Computed values

Crystal & Space group & Case & Method & Remark & ε$_{⊥}$ (normal to the (0001) plane) [%] \\
\hline
Ga1 In3 Se2 Te2 & No. 156 & -0.5% (0001) biaxial strain & PBE+D3(BJ) & - & 0.301 \\
CdCl2 & R-3m & -1.5% biaxial strain in the (0001) plane & r2SCAN+D3(BJ) & - & 1.535 \\
WC-type MoP & - & -1.5% (0001) biaxial strain & PBEsol & - & 0.980 \\
Cd1 Mn1 O2 & No. 166 & -2.4% (0001) biaxial strain & PBE & - & 2.502 \\
trigonal Te & - & +1.5% (0001) biaxial strain & PBE+D3(BJ) & - & -1.171 \\
Mg2 O3 Zn1 & No. 187 & -0.5% (0001) biaxial strain & r²SCAN & - & 0.431 \\
4H-SnSe$_{2}$ & No. 186 & -3% (0001) biaxial strain & PBE+D3(BJ) & - & 2.669 \\
NbMoSe3Te & P3m1 & -1.6% biaxial strain in the (0001) plane & PBE+D3(BJ) & - & 0.760 \\
Au1 Ga1 Hf1 & No. 187 & +1.5% (0001) biaxial strain & PBE & - & -1.339 \\
C1 N2 Nb6 & No. 164 & -2% (0001) biaxial strain & r²SCAN & - & 1.795 \\
Al2 S1 Se1 & No. 160 & -1.2% (0001) biaxial strain & PBE+D3(BJ) & - & 0.625 \\
PtCoOSe & R3m & +1.6% biaxial strain in the (0001) plane & PBEsol & - & -0.837 \\
La2YLuO6 & P3m1 & -2% biaxial strain in the (0001) plane & PBEsol & - & 2.618 \\
Au5 Sn1 & No. 155 & +0.75% (0001) biaxial strain & r²SCAN & doubtful: the k-mesh, or the interpolation on it, may be too coarse & -0.988 \\
O2 Ti1 & No. 152 & +2.4% (0001) biaxial strain & PBEsol & - & -3.195 \\
Mo1 N2 W1 & No. 156 & -1% (0001) biaxial strain & PBE & - & 0.604 \\